Simulation summary

At the LDA on r2SCAN+rVV10 geometries level, (111)-oriented polar orthorhombic Hf0.5Zr0.5O2 (space group Pca2_1) between short-circuited (0001)-oriented ruthenium electrodes (6 cation planes thick, ordered alloy, hcp Ru strained to fit the film, abrupt single-domain model, polarization counted from cubic fluorite, polarized from bottom to top, with one added H atom just under cation plane 6 from the bottom (by its place in the cubic fluorite), one per 45 Å², neutral cell) (remark: not checked against measurements) shows a formation energy of the added H (relative to H2 at 0 K, uncorrected) of 0.19 eV.